Simulation summary

Task: estimate the r2SCAN result for an O atom (neighbours Ga at 1.82 Å (which has 4 O), Ga at 1.83 Å (4 O), In at 2.14 Å (4 O); 5.56 Å from the defect) at an O vacancy holding one H (charge 0; as H on metal; the missing O was bonded to 1 In and 2 Ga; nearest metals Ga at 1.8 Å, In at 2.1 Å, Ga at 2.7 Å, Ga at 3.5 Å and Ga at 3.6 Å) in amorphous indium gallium oxide with an atomic In:Ga ratio of 1:5 (remark: a learned potential made the glass; it may ionize in a larger cell; this form is never the stable one in HSE06).
Answer: local s spin magnetization inside the PAW sphere 0.017 electrons and p component of the local spin magnetization in the PAW sphere 0.026 electrons

Q: What does HSE06 on r2SCAN geometries give for an In atom (neighbours O at 2.07, 2.10, 2.30, 2.34 and 2.61 Å; nearest metal Ga at 3.04 Å; 2.12 Å from the defect) with the most spin in its sphere at an O vacancy holding two H (charge +1; as H2; the missing O was bonded to 2 In and 1 Ga; nearest metals In at 2.1 Å, Ga at 2.3 Å, In at 3.0 Å, Ga at 3.7 Å and Ga at 3.8 Å) in amorphous InGaZnO4 (remark: a learned potential made the glass; it may ionize in a larger cell; this form is never the stable one in HSE06)?
A: The local s spin magnetization inside the PAW sphere is 0.235 electrons, the p component of the local spin magnetization in the PAW sphere is 0.085 electrons and the local d spin magnetization in the PAW sphere is -0.001 electrons.

Q: What does LAK on r2SCAN geometries give for an In atom (neighbours O at 2.08, 2.14, 2.15, 2.15 and 2.27 Å; nearest metal Zn at 3.05 Å; 4.98 Å from the defect) at an O vacancy (charge +1; the missing O was bonded to 1 In and 2 Zn; nearest metals Zn at 1.9 Å, In at 2.0 Å, Zn at 2.9 Å, Zn at 3.3 Å and Zn at 3.4 Å) in amorphous indium zinc oxide with an atomic In:Zn ratio of 1:2 (remark: a learned potential made the glass; it may ionize in a larger cell; this form is never the stable one in HSE06)?
A: The local s spin magnetization inside the PAW sphere is 0.002 electrons, the p component of the local spin magnetization in the PAW sphere is 0.001 electrons and the local d spin magnetization in the PAW sphere is 0.000 electrons.

Task: estimate the r2SCAN result for a Zn atom (neighbours O at 1.90, 1.94, 2.00 and 2.03 Å; nearest metal Ga at 2.87 Å; 4.66 Å from the defect) at an O vacancy (charge +1; the missing O was bonded to 3 Ga; nearest metals Ga at 1.7 Å, Ga at 1.8 Å, Ga at 1.9 Å, Zn at 3.5 Å and Zn at 3.5 Å) in amorphous oxide with a metal composition of In:Ga:Zn = 1:3:2 (remark: a learned potential made the glass; this form is never the stable one in HSE06).
Answer: local s spin magnetization inside the PAW sphere 0.004 electrons, p component of the local spin magnetization in the PAW sphere 0.003 electrons and local d spin magnetization in the PAW sphere 0.002 electrons

Q: What does HSE06 on r2SCAN geometries give for an In atom (neighbours O at 2.04, 2.06 and 2.07 Å; nearest metal Zn at 3.09 Å; 1.73 Å from the defect) with the most spin in its sphere at an O vacancy (charge +1; the missing O was bonded to 1 In and 2 Zn; nearest metals In at 1.7 Å, Zn at 2.1 Å, Zn at 2.7 Å, In at 3.6 Å and In at 3.6 Å) in amorphous indium zinc oxide with an atomic In:Zn ratio of 5:1 (remark: a learned potential made the glass; this form is never the stable one in HSE06)?
A: The local s spin magnetization inside the PAW sphere is 0.132 electrons, the p component of the local spin magnetization in the PAW sphere is 0.106 electrons and the local d spin magnetization in the PAW sphere is 0.002 electrons.

Task: estimate the LAK on r2SCAN geometries result for an O atom (neighbours Ga at 1.89 Å (which has 5 O), In at 2.07 Å (5 O), In at 2.19 Å (5 O); 2.36 Å from the defect) at an O vacancy (charge +1; the missing O was bonded to 1 In and 2 Ga; nearest metals Ga at 1.8 Å, Ga at 1.9 Å, In at 2.0 Å, Ga at 3.0 Å and Ga at 3.3 Å) in amorphous indium gallium oxide with an atomic In:Ga ratio of 1:2 (remark: a learned potential made the glass; this form is never the stable one in HSE06).
Answer: local s spin magnetization inside the PAW sphere 0.009 electrons and p component of the local spin magnetization in the PAW sphere 0.060 electrons

Q: What does LAK on r2SCAN geometries give for a Zn atom (neighbours O at 1.88, 1.99 and 2.38 Å; nearest metal Ga at 3.11 Å; 1.89 Å from the defect) with the most spin in its sphere at an O vacancy (charge +1; the missing O was bonded to 1 Ga and 3 Zn; nearest metals Zn at 1.9 Å, Zn at 2.0 Å, Zn at 2.1 Å, Ga at 2.1 Å and Ga at 3.2 Å) in amorphous gallium zinc oxide with an atomic Ga:Zn ratio of 1:1 (remark: a learned potential made the glass; this form is never the stable one in HSE06)?
A: The local s spin magnetization inside the PAW sphere is 0.085 electrons, the p component of the local spin magnetization in the PAW sphere is 0.054 electrons and the local d spin magnetization in the PAW sphere is 0.001 electrons.

Q: What does LAK on r2SCAN geometries give for an In atom (neighbours O at 2.06, 2.10, 2.12, 2.27, 2.32 and 2.58 Å; nearest metal Zn at 2.97 Å; 3.65 Å from the defect) at interstitial H (charge 0; as H on metal; nearest metals Zn at 1.8 Å, Zn at 1.8 Å, Ga at 2.5 Å, Zn at 2.9 Å and Zn at 3.0 Å) in amorphous oxide with a metal composition of In:Ga:Zn = 1:1:2 (remark: a learned potential made the glass; the structure isn't a minimum in HSE06; this form is never the stable one in HSE06)?
A: The local s spin magnetization inside the PAW sphere is -0.001 electrons, the p component of the local spin magnetization in the PAW sphere is -0.001 electrons and the local d spin magnetization in the PAW sphere is 0.000 electrons.

Q: What does HSE06 on r2SCAN geometries give for a Ga atom (neighbours O at 1.84, 1.86, 1.86 and 1.86 Å; nearest metal Ga at 3.08 Å; 4.13 Å from the defect) at an O vacancy holding one H (charge 0; as H on metal; the missing O was bonded to 3 Ga; nearest metals Ga at 1.7 Å, Ga at 1.9 Å, Ga at 2.1 Å, Ga at 2.8 Å and Ga at 3.1 Å) in amorphous Ga2O3 (remark: a learned potential made the glass; this form is never the stable one in HSE06)?
A: The local s spin magnetization inside the PAW sphere is 0.011 electrons, the p component of the local spin magnetization in the PAW sphere is 0.009 electrons and the local d spin magnetization in the PAW sphere is 0.002 electrons.

Task: estimate the HSE06 on r2SCAN geometries result for an In atom (neighbours O at 2.03, 2.08, 2.09, 2.20 and 2.30 Å; nearest metal Ga at 3.22 Å; 5.12 Å from the defect) at an O vacancy (charge +1; the missing O was bonded to 3 Ga; nearest metals Ga at 1.8 Å, Ga at 2.0 Å, Ga at 2.5 Å, In at 3.4 Å and Ga at 3.9 Å) in amorphous indium gallium oxide with an atomic In:Ga ratio of 1:1 (remark: a learned potential made the glass; it may ionize in a larger cell; this form is never the stable one in HSE06).
Answer: local s spin magnetization inside the PAW sphere 0.009 electrons, p component of the local spin magnetization in the PAW sphere 0.003 electrons and local d spin magnetization in the PAW sphere 0.001 electrons

Task: estimate the HSE06 on r2SCAN geometries result for a Ga atom (neighbours O at 1.84, 1.86 and 1.86 Å; nearest metal Ga at 2.61 Å; 3.25 Å from the defect) with the most spin in its sphere at an O vacancy holding one H (charge 0; as H on metal; the missing O was bonded to 1 Ga and 3 Zn; nearest metals Zn at 1.5 Å, Ga at 2.1 Å, Zn at 2.6 Å, Zn at 3.1 Å and Ga at 3.2 Å) in amorphous oxide with a metal composition of In:Ga:Zn = 1:3:6 (remark: a learned potential made the glass; this form is never the stable one in HSE06).
Answer: local s spin magnetization inside the PAW sphere 0.057 electrons, p component of the local spin magnetization in the PAW sphere 0.099 electrons and local d spin magnetization in the PAW sphere 0.016 electrons

Task: estimate the LAK on r2SCAN geometries result for an In atom (neighbours O at 2.05, 2.13, 2.16, 2.26 and 2.37 Å; nearest metal Ga at 2.79 Å; 2.13 Å from the defect) at an O vacancy (charge +1; the missing O was bonded to 1 In, 1 Ga and 1 Zn; nearest metals Ga at 1.9 Å, In at 2.1 Å, Zn at 2.1 Å, Zn at 3.4 Å and Ga at 3.5 Å) in amorphous oxide with a metal composition of In:Ga:Zn = 1:2:1 (remark: a learned potential made the glass; this form is never the stable one in HSE06).
Answer: local s spin magnetization inside the PAW sphere 0.040 electrons, p component of the local spin magnetization in the PAW sphere 0.040 electrons and local d spin magnetization in the PAW sphere 0.007 electrons

Task: estimate the LAK on r2SCAN geometries result for a Ga atom (neighbours O at 1.84, 1.85, 1.90 and 2.28 Å; nearest metal Ga at 2.96 Å; 2.5 Å from the defect) with the most spin in its sphere at an O vacancy (charge +1; the missing O was bonded to 2 Ga and 1 Zn; nearest metals Ga at 1.7 Å, Ga at 2.5 Å, Zn at 2.8 Å, Ga at 3.4 Å and Ga at 3.6 Å) in amorphous gallium zinc oxide with an atomic Ga:Zn ratio of 5:1 (remark: a learned potential made the glass; it may ionize in a larger cell; this form is never the stable one in HSE06).
Answer: local s spin magnetization inside the PAW sphere 0.082 electrons, p component of the local spin magnetization in the PAW sphere 0.059 electrons and local d spin magnetization in the PAW sphere 0.006 electrons

Task: estimate the LAK on r2SCAN geometries result for an O atom (neighbours Zn at 2.10 Å (which has 5 O), In at 2.14 Å (5 O), In at 2.17 Å (5 O), In at 2.19 Å (5 O); 3.12 Å from the defect) at an O vacancy (charge +1; the missing O was bonded to 2 In and 2 Zn; nearest metals In at 2.0 Å, Zn at 2.4 Å, In at 2.5 Å, Zn at 2.7 Å and Zn at 2.8 Å) in amorphous indium zinc oxide with an atomic In:Zn ratio of 1:3 (remark: a learned potential made the glass; it may ionize in a larger cell; this form is never the stable one in HSE06).
Answer: local s spin magnetization inside the PAW sphere 0.004 electrons and p component of the local spin magnetization in the PAW sphere 0.046 electrons

Q: What does r2SCAN give for a Ga atom (neighbours O at 1.87, 1.88, 1.90, 2.01 and 2.21 Å; nearest metal Ga at 3.08 Å; 4.47 Å from the defect) at an O vacancy (charge +1; the missing O was bonded to 1 In and 2 Ga; nearest metals Ga at 1.8 Å, Ga at 2.0 Å, In at 3.1 Å, Ga at 3.2 Å and Zn at 3.3 Å) in amorphous oxide with a metal composition of In:Ga:Zn = 1:4:1 (remark: a learned potential made the glass; this form is never the stable one in HSE06)?
A: The local s spin magnetization inside the PAW sphere is 0.004 electrons, the p component of the local spin magnetization in the PAW sphere is 0.002 electrons and the local d spin magnetization in the PAW sphere is 0.001 electrons.

Q: What does LAK on r2SCAN geometries give for a Zn atom (neighbours O at 1.90, 1.96 and 2.06 Å; nearest metal Zn at 2.65 Å; 1.83 Å from the defect) with the most spin in its sphere at an O vacancy (charge +1; the missing O was bonded to 4 Zn; nearest metals Zn at 1.8 Å, Zn at 1.9 Å, Zn at 2.0 Å, Zn at 2.4 Å and Zn at 3.1 Å) in amorphous gallium zinc oxide with an atomic Ga:Zn ratio of 1:5 (remark: a learned potential made the glass; this form is never the stable one in HSE06)?
A: The local s spin magnetization inside the PAW sphere is 0.065 electrons, the p component of the local spin magnetization in the PAW sphere is 0.063 electrons and the local d spin magnetization in the PAW sphere is 0.007 electrons.

Task: estimate the LAK on r2SCAN geometries result for a Zn atom (neighbours O at 1.92, 1.97 and 2.07 Å; nearest metal Zn at 2.70 Å; 1.84 Å from the defect) at an O vacancy (charge +1; the missing O was bonded to 1 In and 2 Zn; nearest metals Zn at 1.8 Å, In at 2.1 Å, Zn at 2.5 Å, In at 3.5 Å and In at 3.5 Å) in amorphous indium zinc oxide with an atomic In:Zn ratio of 2:1 (remark: a learned potential made the glass; this form is never the stable one in HSE06).
Answer: local s spin magnetization inside the PAW sphere 0.042 electrons, p component of the local spin magnetization in the PAW sphere 0.055 electrons and local d spin magnetization in the PAW sphere 0.010 electrons

Q: What does r2SCAN give for an In atom (neighbours O at 2.07, 2.13, 2.15, 2.21, 2.27 and 2.43 Å; nearest metal Ga at 2.94 Å; 4.46 Å from the defect) at an O vacancy holding one H (charge 0; as H on metal; the missing O was bonded to 2 In and 1 Ga; nearest metals In at 2.0 Å, In at 2.1 Å, In at 3.4 Å, In at 3.5 Å and In at 3.7 Å) in amorphous indium gallium oxide with an atomic In:Ga ratio of 3:1 (remark: a learned potential made the glass; this form is never the stable one in HSE06)?
A: The local s spin magnetization inside the PAW sphere is 0.001 electrons, the p component of the local spin magnetization in the PAW sphere is 0.000 electrons and the local d spin magnetization in the PAW sphere is 0.001 electrons.

Task: estimate the r2SCAN result for an In atom (neighbours O at 2.08, 2.12, 2.15, 2.17, 2.33 and 2.46 Å; nearest metal Zn at 2.97 Å; 5.21 Å from the defect) at an O vacancy (charge +1; the missing O was bonded to 4 Zn; nearest metals Zn at 1.8 Å, Zn at 1.9 Å, Zn at 2.0 Å, Zn at 2.5 Å and Zn at 3.2 Å) in amorphous indium zinc oxide with an atomic In:Zn ratio of 1:5 (remark: a learned potential made the glass; this form is never the stable one in HSE06).
Answer: local s spin magnetization inside the PAW sphere 0.001 electrons, p component of the local spin magnetization in the PAW sphere 0.001 electrons and local d spin magnetization in the PAW sphere 0.001 electrons

Q: What does LAK on r2SCAN geometries give for an In atom (neighbours O at 2.11, 2.11, 2.12, 2.14 and 2.17 Å; nearest metal In at 3.15 Å; 3.03 Å from the defect) at an O vacancy (charge +1; the missing O was bonded to 1 In and 2 Zn; nearest metals Zn at 1.8 Å, In at 1.9 Å, Zn at 1.9 Å, Zn at 2.9 Å and In at 3.0 Å) in amorphous oxide with a metal composition of In:Ga:Zn = 1:1:4 (remark: a learned potential made the glass; this form is never the stable one in HSE06)?
A: The local s spin magnetization inside the PAW sphere is -0.001 electrons, the p component of the local spin magnetization in the PAW sphere is -0.001 electrons and the local d spin magnetization in the PAW sphere is 0.000 electrons.

Task: estimate the r2SCAN result for a Ga atom (neighbours O at 1.86, 1.86, 1.89 and 1.94 Å; nearest metal Ga at 3.09 Å; 4.28 Å from the defect) at an O vacancy (charge +1; the missing O was bonded to 2 Ga and 2 Zn; nearest metals Ga at 1.8 Å, Ga at 2.0 Å, Zn at 2.5 Å, Zn at 2.5 Å and Zn at 2.8 Å) in amorphous gallium zinc oxide with an atomic Ga:Zn ratio of 2:1 (remark: a learned potential made the glass; this form is never the stable one in HSE06).
Answer: local s spin magnetization inside the PAW sphere 0.021 electrons, p component of the local spin magnetization in the PAW sphere 0.012 electrons and local d spin magnetization in the PAW sphere 0.001 electrons

Task: estimate the HSE06 on r2SCAN geometries result for an O atom (neighbours Ga at 1.87 Å (which has 3 O), Zn at 1.94 Å (5 O), Zn at 2.02 Å (4 O), Zn at 2.32 Å (4 O); 2.11 Å from the defect) at an O vacancy holding one H (charge 0; as H on metal; the missing O was bonded to 1 Ga and 2 Zn; nearest metals Zn at 1.4 Å, Zn at 2.0 Å, Ga at 2.6 Å, Ga at 3.2 Å and Zn at 3.5 Å) in amorphous gallium zinc oxide with an atomic Ga:Zn ratio of 1:2 (remark: a learned potential made the glass; this form is never the stable one in HSE06).
Answer: local s spin magnetization inside the PAW sphere 0.003 electrons and p component of the local spin magnetization in the PAW sphere 0.064 electrons

Q: What does r2SCAN give for an O atom (neighbours Zn at 1.95 Å (which has 4 O), Zn at 1.97 Å (4 O), In at 2.10 Å (6 O), In at 2.38 Å (6 O); 2.36 Å from the defect) at interstitial H (charge 0; as H on metal; nearest metals Zn at 1.7 Å, Zn at 1.8 Å, In at 3.0 Å, In at 3.1 Å and Zn at 3.2 Å) in amorphous indium zinc oxide with an atomic In:Zn ratio of 1:1 (remark: a learned potential made the glass; the structure isn't a minimum in HSE06; this form is never the stable one in HSE06)?
A: The local s spin magnetization inside the PAW sphere is 0.004 electrons and the p component of the local spin magnetization in the PAW sphere is 0.121 electrons.

Q: What does r2SCAN give for an In atom (neighbours O at 2.02, 2.11, 2.17, 2.17 and 2.39 Å; nearest metal In at 3.14 Å; 4.36 Å from the defect) at an O vacancy holding one H (charge 0; as H on metal; the missing O was bonded to 3 In and 1 Zn; nearest metals Ga at 1.7 Å, In at 1.8 Å, In at 2.3 Å, Zn at 2.9 Å and In at 3.6 Å) in amorphous oxide with a metal composition of In:Ga:Zn = 2:1:1 (remark: a learned potential made the glass; this form is never the stable one in HSE06)?
A: The local s spin magnetization inside the PAW sphere is 0.004 electrons, the p component of the local spin magnetization in the PAW sphere is 0.001 electrons and the local d spin magnetization in the PAW sphere is 0.001 electrons.

Task: estimate the HSE06 on r2SCAN geometries result for an In atom (neighbours O at 2.09, 2.15, 2.15, 2.16 and 2.24 Å; nearest metal Zn at 2.99 Å; 5.34 Å from the defect) at an O vacancy (charge +1; the missing O was bonded to 3 In and 1 Zn; nearest metals Zn at 1.8 Å, In at 2.3 Å, In at 2.5 Å, In at 2.8 Å and In at 2.9 Å) in amorphous oxide with a metal composition of In:Ga:Zn = 5:1:6 (remark: a learned potential made the glass; it may ionize in a larger cell; this form is never the stable one in HSE06).
Answer: local s spin magnetization inside the PAW sphere 0.004 electrons, p component of the local spin magnetization in the PAW sphere 0.002 electrons and local d spin magnetization in the PAW sphere 0.001 electrons

Q: What does HSE06 on r2SCAN geometries give for an H atom (neighbours Ga at 1.63 Å (which has 3 O), In at 2.07 Å (4 O); nearest O at 2.61 and 2.69 Å) at an O vacancy holding one H (charge 0; as H on metal; the missing O was bonded to 1 In and 2 Ga; nearest metals Ga at 1.9 Å, In at 1.9 Å, Ga at 2.1 Å, Ga at 3.1 Å and Ga at 3.6 Å) in amorphous oxide with a metal composition of In:Ga:Zn = 2:3:1 (remark: a learned potential made the glass; this form is never the stable one in HSE06)?
A: The local s spin magnetization inside the PAW sphere is 0.023 electrons.